Calculated properties

tetragonal LaYO₂Te (I4mm) / DFT (r2SCAN) / shear modulus 33 GPa / E 87 GPa
LiNi8O9 (R-3), double counting: following, bands: r2scan, kelvin: 600 / r2SCAN+DMFT at 600 K / relative change in resistivity for a tenfold reduction in the assumed scattering rate 7 % / DMFT-calculated S²/ρ in the PM phase at 600 K 10.6 μW/(cm K²) / electronic thermal conductivity κ_e in the paramagnetic state at 600 K from DMFT 1.9 W m⁻¹ K⁻¹